Calculated properties

P substituting for Si in plane 4 (site 1, 4 Si neighbors) at the a-Ti<sub>0.50</sub>Si<sub>0.50</sub>/Si interface, sample 3 by r2SCAN (our DFT code, on VASP's structure) => segregation energy relative to the bulk -0.05 eV, Φ<sub>Bn</sub> shift -0.296 eV